Simulation summary

With r2SCAN meta-GGA, we obtain for Ca2Pt3ZnGe4 [P-4m2, no. 115] a V/N of 19 Å³/atom.
With r2SCAN meta-GGA, we obtain for Y2Ni3AlSi4 [P-4m2, no. 115] an orbital-resolved DOS at E_F for Y 4d (eV⁻¹ per Y atom) of 0.40, an orbital-resolved DOS at E_F for Ni 3d (eV⁻¹ per Ni atom) of 0.31, an orbital-resolved DOS at E_F for Al 3p (eV⁻¹ per Al atom) of 0.11 and an orbital-resolved DOS at E_F for Si 3p (eV⁻¹ per Si atom) of 0.22.
Calculations on C2H6KN4O4P [Fdd2, no. 43] with r2SCAN+rVV10 yield a single-crystal elastic constant C44 of 9.2 GPa, a single-crystal elastic constant C55 of 18.3 GPa and a single-crystal elastic constant C66 of 23.8 GPa.
With r2SCAN+rVV10, we obtain for K2Sn2S5 [C2/c, no. 15] an electron mass parallel to the c-axis of 0.28 m0, a m_e* (⊥ bc) of 0.96 m0 and a conduction-band effective mass along b of 1.4 m0.
Calculations on V2Fe3Zn2 [Cmmm, no. 65] with r2SCAN meta-GGA yield an orbital-resolved DOS at E_F for V 3d (eV⁻¹ per V atom) of 0.42, an orbital-resolved DOS at E_F for Fe 3d (eV⁻¹ per Fe atom) of 0.71 and an orbital-resolved DOS at E_F for Zn 3d (eV⁻¹ per Zn atom) of 0.007.
Calculations on Zr3NiPd3As4 [Pm, no. 6] with r2SCAN meta-GGA yield an average Bader volume of Zr of 14.0 Å^3, an average Bader volume of Ni of 13.3 Å^3, an average Bader volume of Pd of 18.5 Å^3 and an average Bader volume of As of 21.2 Å^3.
With r2SCAN meta-GGA, we obtain for Ba2YZrO6 [Fm-3m] an interband contribution to ε_2 at 3 eV of 0.06 and an interband contribution to ε_2 at 5 eV of 0.15.
With r2SCAN meta-GGA, we obtain for Y9Al3O2 [P-3m1, no. 164] a closest Y–O contact distance of 2.35 Å and a closest Y–Al contact distance of 3.37 Å.
With r2SCAN meta-GGA, we obtain for Ce2SbS5Br [P21/c, no. 14] an average QTAIM charge of Ce of 1.93 e, an average QTAIM charge of Sb of 1.21 e, an average QTAIM charge of S of -0.88 e and an average QTAIM charge of Br of -0.69 e.
With r2SCAN meta-GGA, we obtain for YCuIn4 [Cmcm, no. 63] a CIE L* of 86, an a* coordinate in CIELAB color space of 0.00, a b* coordinate in CIELAB colour space of 0.00 and a chroma (C*_ab) of 0.00.
Calculations on InAlS3 [P21/m, no. 11] with HSE06 hybrid DFT yield a calculated E_g of 2.8 eV.
With r2SCAN meta-GGA, we obtain for Zr2Se [C2/m, no. 12] a worst-axis resistivity scaling figure of merit ρ_0 × λ of 44.9 ×10⁻¹⁶ Ω m².
Calculations on Hg2SnCl2 [R-3m] with r2SCAN+rVV10 yield an E_hull of 165 meV per atom, an E_coh per atom of 2.08 eV per atom, a calculated density of 6.19 g/cm^3 and a heat of formation with spin-orbit effects included of -0.532 eV per atom.
With r2SCAN+rVV10, we obtain for Na2CeNdSe4 [P2/m, no. 10] a conduction-band effective mass of 0.82 m0.
Calculations on Ba2IrNSe [P4/mmm, no. 123] with r2SCAN+rVV10 yield an unscreened Drude ħω_p of 3.86 eV, a lowest unscreened intraband plasma energy over electric-field directions of 0.38 eV, a lowest-energy plasmon of 2.59 eV, an interband absorption edge of 1.78 eV, a transparency window width above the plasmon energy of 0.00 eV and a solar absorptivity of the opaque material of 57 %.
Calculations on YScIn2Te4 [P2/m, no. 10] with r2SCAN+rVV10 yield a reflectivity for light of wavelength 450 nm of 47 %, a reflectivity for light of wavelength 550 nm of 42 %, a reflectivity for light of wavelength 633 nm of 39 % and a reflectivity for light of wavelength 650 nm of 39 %.